Calculated properties

Calculations on the Pb_Ga defect in Mn₃Ga [P2₁/m, monoclinic] (1/8 substitution) with DFT (PBEsol) (remark: doubtful) yield a ΔE_sub of 2.65 eV.
Calculations on Mg substituting for Ti (site 3 of 3) in HfTi3Al2C2 [P3m1] (1 in 12) with r2SCAN+SOC yield a ΔE_sub of 2.43 eV.
With PET-OMat-S (machine-learned potential), we obtain for the In_Ga defect (site 3 of 7) in Ga₇AlTe₂Se₆ [P3m1, trigonal] (1/28 substitution) (remark: doubtful: it includes the strain energy of another functional's geometry) a ΔE_sub of 0.15 eV.
With DFT (r2SCAN), we obtain for the Bi_S defect in Ag₂HgSnS₂Te₂ [C2, monoclinic] (1/8 substitution) a ΔE_sub of 1.41 eV.
With DFT (r2SCAN), we obtain for the Sn_Sc defect in rock-salt scandium monosulfide (1/16 substitution) a ΔE_sub of 4.69 eV.
Calculations on the N_O defect (4-fold site) in Ag₂In₂GeO₆ [C2/m, monoclinic] (1/18 substitution) with r2SCAN+D3(BJ) yield a ΔE_sub of 4.37 eV.
Calculations on the K_Ba defect in BaRhIrSn₂ [I4̄m2, tetragonal] (1/5 substitution) with hybrid DFT (HSE06) yield a ΔE_sub of 1.53 eV.
Calculations on the Ti_Y defect (site 3 of 3) in ordered Mg₀.₅Zn₁.₅Y [P3̄m1, trigonal] (1/12 substitution) with SevenNet-0 (machine-learned potential) yield a ΔE_sub of 0.94 eV.
Calculations on the Mn_Sn defect in NaCl-type tin selenide (1/16 substitution) with hybrid DFT (HSE06) (remark: doubtful: it includes the strain energy of another functional's geometry) yield a ΔE_sub of -0.92 eV.
Calculations on the Si_Ga defect in ScGaAl₂N₄ [Cmmm, orthorhombic] (1/4 substitution) with PET-OMat-S (machine-learned potential) yield a ΔE_sub of -0.92 eV.
With SevenNet-l3i5 (machine-learned potential), we obtain for the Ag_Cu defect in PtCuTe₄ [P2/m, monoclinic] (1/8 substitution) a ΔE_sub of 0.15 eV.
With r2SCAN+SOC, we obtain for the Sn_Ga defect in HfPtGa [P6̄2c, hexagonal] (1/12 substitution) (remark: doubtful: it includes the strain energy of another functional's geometry) a ΔE_sub of 0.59 eV.
With DFT (r2SCAN), we obtain for Y substituting for Mg in NiAs-type MgTe [P63/mmc] (1 in 18) (remark: doubtful) a ΔE_sub of -0.77 eV.
Calculations on Sn substituting for In in Y2ScInN4 [C2/m] (1 in 4) with TM (remark: doubtful: it includes the strain energy of another functional's geometry) yield a ΔE_sub of 0.61 eV.
With GAM, we obtain for Zr substituting for Hf in CuBiHfS4 [Imma] (1 in 4) a ΔE_sub of -0.05 eV.
Calculations on the Co_As defect in Ni₅GaAs [P4/mmm, tetragonal] (1/4 substitution) with DFT (r2SCAN) yield a ΔE_sub of 2.83 eV.